Simulation summary

gaseous Ag(dmae) (name: (2-dimethylaminoethoxo)silver) was studied in binary-encounter-Bethe (BEB) theory on G0W0 levels//ωB97X-D3(BJ) (remark: not checked against measurements), where its peak total electron-impact ionization cross section equals 23.0 Å² and its electron energy at the peak of the ionization cross section equals 78 eV.

gaseous GaMe2(hfac) (name: (hexafluoroacetylacetonato)dimethylgallium) was studied in binary-encounter-Bethe (BEB) theory on Hartree-Fock orbitals with an ωB97M-V threshold (remark: this method missed its lab check), where its peak total electron-impact ionization cross section equals 22.8 Å².

gaseous BMe2(dmp) (name: (3-dimethylaminopropyl)dimethylborane) was studied in binary-encounter-Bethe (BEB) theory on Hartree-Fock orbitals with an ωB97M-V threshold (remark: this method missed its lab check), where its peak total electron-impact ionization cross section equals 23.2 Å².

gaseous HfCl3(dmp) (name: trichloro(3-dimethylaminopropyl)hafnium) was studied in binary-encounter-Bethe (BEB) theory on G0W0 levels//ωB97X-D3(BJ) (remark: not checked against measurements), where its peak total electron-impact ionization cross section equals 31.3 Å² and its electron energy at the peak of the ionization cross section equals 71 eV.

Within binary-encounter-Bethe (BEB) theory on Hartree-Fock orbitals with an ωB97M-V threshold, gaseous Si(OMe)3 (name: trimethoxosilicon) (remark: this method missed its lab check) is found to have a peak total electron-impact ionization cross section of 15.2 Å².

gaseous InMe2(CH2SiMe3) (name: dimethyl(trimethylsilylmethyl)indium) was studied in binary-encounter-Bethe (BEB) theory on Hartree-Fock orbitals with an ωB97M-V threshold (remark: this method missed its lab check), where its peak total electron-impact ionization cross section equals 24.7 Å².

Within binary-encounter-Bethe (BEB) theory on Hartree-Fock orbitals with an ωB97M-V threshold, gaseous Zn(OEt) (name: ethoxozinc) (remark: this method missed its lab check) is found to have a peak total electron-impact ionization cross section of 9.80 Å².

Within binary-encounter-Bethe (BEB) theory on Hartree-Fock orbitals with an ωB97M-V threshold, gaseous Sr(C5Me5)2 (name: bis(pentamethylcyclopentadienyl)strontium) (remark: this method missed its lab check) is found to have a peak total electron-impact ionization cross section of 52.3 Å².

gaseous SnCl3(OPh) (name: trichloro(phenoxo)tin) was studied in binary-encounter-Bethe (BEB) theory on G0W0 levels//ωB97X-D3(BJ) (remark: this method missed its lab check), where its peak total electron-impact ionization cross section equals 28.2 Å².

gaseous Fe(C4H6)(CO)3 (name: (butadiene)tricarbonyliron) was studied in binary-encounter-Bethe (BEB) theory on G0W0 levels//ωB97X-D3(BJ) (remark: not checked against measurements), where its peak total electron-impact ionization cross section equals 23.1 Å² and its electron energy at the peak of the ionization cross section equals 88 eV.

gaseous MgCp(NCO) (name: (cyclopentadienyl)(isocyanato)magnesium) was studied in binary-encounter-Bethe (BEB) theory on G0W0 levels//ωB97X-D3(BJ) (remark: this method missed its lab check), where its peak total electron-impact ionization cross section equals 18.5 Å².

Within binary-encounter-Bethe (BEB) theory on G0W0 levels//ωB97X-D3(BJ), gaseous SiMe2I (name: iododimethylsilicon) (remark: this method missed its lab check) is found to have a peak total electron-impact ionization cross section of 15.8 Å².

gaseous In(OEt)3 (name: triethoxoindium) was studied in binary-encounter-Bethe (BEB) theory on G0W0 levels//ωB97X-D3(BJ) (remark: this method missed its lab check), where its peak total electron-impact ionization cross section equals 27.4 Å².

Within binary-encounter-Bethe (BEB) theory on G0W0 levels//ωB97X-D3(BJ), gaseous TaCl(OEt) (name: chloro(ethoxo)tantalum) (remark: not checked against measurements; a ground state's spin is unsure; spin-contaminated) is found to have a peak total electron-impact ionization cross section of 16.9 Å² and an electron energy at the peak of the ionization cross section of 68 eV.

gaseous FeCl2 (name: iron dichloride) was studied in binary-encounter-Bethe (BEB) theory on G0W0 levels//ωB97X-D3(BJ) (remark: not checked against measurements), where its peak total electron-impact ionization cross section equals 10.1 Å² and its electron energy at the peak of the ionization cross section equals 76 eV.

gaseous NbCl4(NEtMe) (name: tetrachloro(ethylmethylamido)niobium) was studied in binary-encounter-Bethe (BEB) theory on G0W0 levels//ωB97X-D3(BJ) (remark: not checked against measurements), where its peak total electron-impact ionization cross section equals 29.5 Å² and its electron energy at the peak of the ionization cross section equals 70 eV.

gaseous WF (name: tungsten monofluoride) was studied in binary-encounter-Bethe (BEB) theory on G0W0 levels//ωB97X-D3(BJ) (remark: not checked against measurements), where its peak total electron-impact ionization cross section equals 7.77 Å² and its electron energy at the peak of the ionization cross section equals 70 eV.

Within binary-encounter-Bethe (BEB) theory on G0W0 levels//ωB97X-D3(BJ), gaseous SnCl3(OSiMe3) (name: trichloro(trimethylsiloxo)tin) (remark: this method missed its lab check) is found to have a peak total electron-impact ionization cross section of 27.3 Å².

Within binary-encounter-Bethe (BEB) theory on G0W0 levels//ωB97X-D3(BJ), gaseous SnH3(vinyl) (name: trihydrido(vinyl)tin) (remark: this method missed its lab check) is found to have a peak total electron-impact ionization cross section of 10.6 Å².

gaseous GaO(OH) (name: hydroxooxogallium) was studied in binary-encounter-Bethe (BEB) theory on Hartree-Fock orbitals with an ωB97M-V threshold (remark: this method missed its lab check), where its peak total electron-impact ionization cross section equals 6.39 Å².

Within binary-encounter-Bethe (BEB) theory on G0W0 levels//ωB97X-D3(BJ), gaseous BrF4 (name: bromine tetrafluoride) (remark: this method missed its lab check) is found to have a peak total electron-impact ionization cross section of 8.32 Å².

Within binary-encounter-Bethe (BEB) theory on G0W0 levels//ωB97X-D3(BJ), gaseous Ir(hfac)(cod) (name: (1,5-cyclooctadiene)(hexafluoroacetylacetonato)iridium) (remark: not checked against measurements) is found to have a peak total electron-impact ionization cross section of 46.6 Å² and an electron energy at the peak of the ionization cross section of 84 eV.

Within binary-encounter-Bethe (BEB) theory on Hartree-Fock orbitals with an ωB97M-V threshold, gaseous SrO (name: strontium monoxide) (remark: this method missed its lab check) is found to have a peak total electron-impact ionization cross section of 8.92 Å².

Within binary-encounter-Bethe (BEB) theory on Hartree-Fock orbitals with an ωB97M-V threshold, gaseous Al(NEt2)2 (name: bis(diethylamido)aluminium) (remark: this method missed its lab check) is found to have a peak total electron-impact ionization cross section of 28.8 Å².